Calculated properties

calcium and zirconium co-doped GaN, rocksalt phase, at 4.17% and 4.17% of the cation sites, respectively, 0 GPa, Ga44Ca2Zr2N48 quasirandom supercell, single configuration; r2SCAN+rVV10 (remark: not checked against measurements); a-axis lattice constant: 4.262 angstrom